Computed values

Q: What does DFT (r2SCAN) give for Rh3Sn5Sr2 (Ibam)?
A: The DOS at the Fermi level is 0.59 per eV per atom.

Q: What does DFT (r2SCAN) give for IrRhV2 (Amm2)?
A: The average QTAIM charge of V is 1.13 e, the average QTAIM charge of Rh is -0.93 e and the average QTAIM charge of Ir is -1.33 e.

Q: What does DFT (r2SCAN) give for CoAsP (P21)?
A: The splitting of the top two valence bands is 0.40 eV.

Q: What does DFT (r2SCAN) give for Ni3Si (P63/mmc)?
A: The ε2^inter(0.5 eV) is 65, the ε2^inter(0.75 eV) is 44, the ε2^inter(1 eV) is 27, the ε2^inter(1.25 eV) is 32, the ε2^inter(1.5 eV) is 35 and the ε2^inter(2 eV) is 19.

Q: What does DFT (r2SCAN) give for Ca2Ir2MgSn3 (Cm)?
A: The single-crystal elastic constant C11 is 108 GPa, the single-crystal elastic constant C12 is 42.3 GPa, the single-crystal elastic constant C13 is 46.5 GPa, the single-crystal elastic constant C22 is 144 GPa, the single-crystal elastic constant C23 is 74.3 GPa and the single-crystal elastic constant C33 is 115 GPa.

Task: estimate the DFT (r2SCAN) result for BaPd4Sn4 (I4/m).
Answer: formation energy -0.59 eV atom⁻¹

Task: estimate the r2SCAN+rVV10 result for Cl4I2Rb2Re (C2/m).
Answer: average QTAIM atomic volume of Rb 28.6 Å^3, average QTAIM atomic volume of Re 14.6 Å^3, average QTAIM atomic volume of I 44.5 Å^3 and average QTAIM atomic volume of Cl 31.2 Å^3

Task: estimate the r2SCAN+rVV10 result for SiTe3V (P-1).
Answer: DOS at the Fermi level 0.31 per eV per atom

Q: What does DFT (r2SCAN) give for AgZn3 (Cmcm)?
A: The σ_abs/V for a small spherical nanoparticle in water at λ = 400–700 nm is 8.4 μm²/μm³ and the σ_abs/V for a small spherical nanoparticle in water at λ = 700–1350 nm is 4.0 μm²/μm³.

Q: What does DFT (r2SCAN) give for L21 Co2NbSn?
A: The 5p orbital population per Sn atom (occupied states) is 3.1 and the EF-referenced center of mass of the occupied Sn 5p partial DOS is -4.81 eV.

Task: estimate the hybrid DFT (HSE06) result for Br6CsHgRu (C2).
Answer: maximum magnitude of the atomic-sphere moment μ(Ru) 0.79 Bohr magnetons

Task: estimate the r2SCAN+rVV10 result for Cs4GeTe6 (P2_1/c).
Answer: Te 5s-band center vs. VBM (occupied states) -10.30 eV, 5p orbital population per Te atom (occupied states) 4.6 and Te 5p-band center vs. VBM (occupied states) -1.65 eV

Q: What does DFT (r2SCAN) give for C2GeTa4 (Cmcm)?
A: The mean atomic volume is 13.7 Å³/atom.

Task: estimate the r2SCAN+U+rVV10 result for F4Ni (C2/m).
Answer: me* 2.50 m_0

Task: estimate the r2SCAN shifted to the HSE06 gap result for AlKP (C2/m).
Answer: calculated absorption onset relative to the band gap 1.06 eV, energy at which direct absorption first reaches 10 per micrometre 2.67 eV, coefficient of direct absorption for 589 nm light 0.41 per μm and ideal solar cell efficiency for a 0.5 μm thick absorber with direct absorption only 8.6 %

Task: estimate the DFT (r2SCAN) result for Au6InZn2 (C2/m).
Answer: unscreened plasma frequency 7.00 eV, root mean square (RMS) electron velocity on the Fermi surface 10.9 ×10⁵ m/s, ρλ 11.5 ×10⁻¹⁶ Ω m², lowest plasma frequency ωp 6.24 eV, largest principal value of ωp 7.51 eV and resistivity–mean free path product along the best axis 10.4 ×10⁻¹⁶ Ω m²